Computed values

compound, symmetry, case, functional, remark, work function [eV]
Sr4Ca3Au2, C2/m, "(010) surface, 6.2 Å film", PBEsol, -, 2.70
tetragonal Cu1 Rh2 W1, I4/mmm, "(1 0 0) surface plane, 9.6 Å slab", r²SCAN, -, 4.86
Fe3Co4, -, "(001) film, about 10 Å thick ({100} on the underlying cubic axes), with Ni for the outermost Co", WC, -, 4.24
tetragonal ordered Ta0.8Nb0.2Mo, P4/mmm, "(1 1 0) surface plane, 9.0 Å slab", TASK, -, 4.29
orthorhombic Ag4 Cu1, Cmcm, "(1 0 0) surface plane, 7.9 Å slab", HSE06, -, 3.95
tetragonal Ca1 Ni4 Sn6, I-42m, "(0 0 1) surface plane, 4.7 Å slab", PBEsol, -, 4.26
orthorhombic Ge2 Y1 Zn2, Cmcm, "(1 1 0) surface plane, 7.8 Å slab", SG4, -, 4.00
hexagonal Cu3 Pt1, P63/mmc, "(0001) surface plane, 6.3 Å slab", LDA, doubtful, 5.48
orthorhombic Bi2 La3 Te1, Immm, "(1 0 0) surface plane, 9.2 Å slab", PBEsol, -, 3.29
tetragonal Ge2 Ni2 Sc1, I4/mmm, "(1 0 0) surface plane, 7.7 Å slab", PBEsol, -, 4.42
tetragonal Au4 Cu1, I4/mmm, "(1 0 1) surface plane, 8.5 Å slab", LDA, -, 5.30
monoclinic Nb1 S2 Se2 Sn1, C2/m, "2D slab, 2-layer-thick film", rev-vdW-DF2, -, 5.73